Simulation summary

| Formula | Symmetry | Case | Method | Result |
|---|---|---|---|---|
| SbAs | R3m | strained +4.5% in shear between [11-20] and [0001] | DFT (r2SCAN) | lowest optical phonon at the zone centre (negative if imaginary) 135.9 cm⁻¹ |
| MgSeO₄ | Cmcm | - | DFT-PBEsol | lowest optical phonon at the zone centre (negative if imaginary) 114.3 cm⁻¹; mean electronic relative permittivity 3.028; long-wavelength refractive index (mean over directions) 1.740 |
| Ge2Ga2Se5 | P-3m1 | - | DFT (LDA) | lowest optical phonon at the zone centre (negative if imaginary) -46.95 cm⁻¹ |
| rutile TiO₂ | - | -2% [001] uniaxial strain | GFN1-xTB (tight binding) | lowest optical phonon at the zone centre (negative if imaginary) -141.9 cm⁻¹ |
| InGaAl₂O₆ | R3 | - | MACE-MPA-0+D3(BJ) (machine-learned potential) | lowest optical phonon at the zone centre (negative if imaginary) 162.9 cm⁻¹ |
| CoAuGa3 | P3m1 | - | MACE-MPA-0 (machine-learned potential) | lowest optical phonon at the zone centre (negative if imaginary) 67.75 cm⁻¹ |
| BaGaGeH | P3m1 | +3% (11-20) biaxial strain | PET-OMat-S (machine-learned potential) | lowest optical phonon at the zone centre (negative if imaginary) 86.53 cm⁻¹ |
| ScInN₂ | P4/mmm | - | PET-MAD-S 1.6 (machine-learned potential) | lowest optical phonon at the zone centre (negative if imaginary) 169.2 cm⁻¹ |
| HfNbGe₂Si₂ | C2 | - | MACE-MPA-0 (machine-learned potential) | lowest optical phonon at the zone centre (negative if imaginary) 104.6 cm⁻¹ |
| TiN | - | +1.5% (001) biaxial strain | MEAM (force field) | lowest optical phonon at the zone centre (negative if imaginary) 415.7 cm⁻¹ |
| Ta₃VS₁₀ | Pm | - | DFT-PBEsol | lowest optical phonon at the zone centre (negative if imaginary) -29.64 cm⁻¹ |
| SiSn | R-3m | - | GFN1-xTB (tight binding) | lowest optical phonon at the zone centre (negative if imaginary) 37.33 cm⁻¹ |